Simulation summary

Within r2SCAN, CaAuSb (10-10) [P63mc, No. 186] (d_slab = 4.0 Å) is found to have a mean nearest-neighbour distance of 2.741 Å, a slab thickness d between the centres of the outermost atoms of 2.968 Å and a shortest interatomic distance of 2.616 Å. Within HSE06, SrSbS2I (110) [P21/m, No. 11] (d_slab = 8.4 Å) (remark: doubtful: the cells may differ in a second way, such as a distortion that only some of them made, so their differences needn't come from the stated change) is found to have a calculated E_gap of 2.94 eV. A neutral Fr vacancy in FrRb2Ag3Sb2 [R-3m, No. 166] (32-atom supercell) was studied in r2SCAN, where its maximum local spin moment equals 0.054 μB. Substitutional Mg on the Zn site (site 2 of 3) in Ca6Zn5Ga [C2/m, No. 12] (site fraction 1/15) was studied in r2SCAN, where its substitutional energy equals 0.41 eV. Within LDA, substitutional Ni on the Rh site in Mg6Rh2Pt [P-3m1, No. 164] (site fraction 1/8) (remark: doubtful: it includes the strain energy of another functional's geometry) is found to have a substitutional energy of 1.04 eV. Within HSE06, BaCuGe3 (100) [I4mm, No. 107] (d_slab = 4.5 Å) is found to have a calculated E_gap of 0.00 eV. Sr2Au2Sn [C2/m, No. 12] was studied in PET-MAD-S 1.6 (machine-learned potential), where its mean atomic volume equals 27.4 Å3/atom. Within r2SCAN, FeCoNi2 [P4/mmm, No. 123] is found to have an average DOS within approximately ±0.4 eV of the Fermi level of 0.566 states/eV per atom, a spin polarisation of the electronic states near the Fermi level of -52.28 % and a maximum local spin moment of 2.963 μB. Within WC, Mo2C [R-3m, No. 166] is found to have an average DOS within approximately ±0.2 eV of the Fermi level of 0.556 states/eV per atom and a Fermi-surface average of vF of 5.373 10⁵ m/s. Within PBEsol, a neutral Hg vacancy (next to 2 S and 2 Te) in Cd2Hg2STe3 [P1] (32-atom cell) is found to have an average outward movement of the atoms coordinating the defect site of -0.121 Å and a maximum host-atom displacement Δr_max of 0.389 Å. Within HSE06, the (11-20) surface of IrCo4Ni3 [P3m1] (3.8 Å film) (remark: doubtful: the cells may be in different spin or electronic states, so their differences needn't come from the stated change) is found to have a total magnetic moment per atom of 1.42 μB per atom. Ni3RhAl8 [Pm-3m, No. 221] was studied in r2SCAN, where its E_f equals -0.52 eV/atom. Within PBEsol, Fe substituting for Ta in Hf2TaS4Se2 [P3m1] (1 in 4) (remark: doubtful: it includes the strain energy of another functional's geometry) is found to have a substitutional energy of 1.98 eV. Within MACE-MPA-0 (machine-learned potential), substitutional Ru on the Si site (site 2 of 5) in 15R-SiC [R3m, No. 160] (site fraction 1/20) is found to have a substitutional energy of 3.50 eV. Within HSE06, substitutional Ag on the Mn site (site 1 of 2) in Mn2FeTaO6 [R3, No. 146] (site fraction 1/8) (remark: doubtful: it includes the strain energy of another functional's geometry) is found to have a substitutional energy of 4.76 eV. Within PBEsol, Ti4GeN2 [Cmcm, No. 63] is found to have an average DOS within approximately ±0.4 eV of the Fermi level of 0.486 states/eV per atom. Within HSE06, a (10-10) surface slab of VNi3 (~8 Å thick, outermost Ni replaced by Cu) is found to have a vacuum work function of 4.76 eV. Within r2SCAN, AuBi2Te [R-3m, No. 166] is found to have a mean atomic volume of 29.3 Å3/atom. Within r2SCAN+rVV10, a neutral Te vacancy (3-fold site) in Ba2NiTe4O10Cl2 [P-1] (38-atom cell) is found to have a total magnetic moment per cell of 2 μB and a maximum local spin moment of 0.883 μB. Within SevenNet-l3i5 (machine-learned potential), a neutral Nb vacancy in ordered Na0.5Li0.5NbSe2 [P-3m1, No. 164] (32 atoms per supercell, pure elements as reference) is found to have an energy of formation of 3.22 eV. Within SevenNet-l3i5 (machine-learned potential), a neutral Nb vacancy in NbFeIrAl [F-43m, No. 216] (32 atoms per supercell, pure elements as reference) is found to have an energy of formation of 3.40 eV. Substitutional Mo on the Nb site in NbRhCu4 [F-43m, No. 216] (site fraction 1/4) was studied in r2SCAN, where its unit-cell parameter a equals 6.713 Å, its average bond length at the dopant site (16 nearest neighbors) equals 2.803 Å and its per-atom volume change ΔV/V0 equals -0.624 %. MgCuP (110) [F-43m, No. 216] (d_slab = 6.1 Å) was studied in HSE06, where its surface energy per unit area equals 0.82 J/m². MgAg2Cu (100) [I-4m2, No. 119] (d_slab = 9.8 Å) was studied in PBEsol, where its average DOS within approximately ±0.2 eV of the Fermi level equals 0.363 states/eV per atom.